First-principles data

Within GGA-PBEsol, the MgPbO₂ (100) surface (space group P4/nmm, No. 129) (4.0 Å film) is found to have a VBM depth below vacuum of 4.79 eV.
Within r²SCAN, a 2D slab of ZnCoBr₄ is found to have a VBM depth below vacuum of 6.83 eV.